First-principles data

According to DFT (r2SCAN), amorphous SiO2/HfO2 with an oxide layer of 50% Lu and 50% V (remark: a learned potential made the glass) has a threshold-voltage change (ΔVTH) of -0.132 V, an added thickness of 3.03 Å and a formation energy per cation from the crystalline oxide of -0.055 eV.